First-principles data

| crystal | space group | method | spin polarisation near the Fermi level [%] |
|---|---|---|---|
| tetragonal MgSc₃Co₂ | P4/mmm | r²SCAN | 46.89 |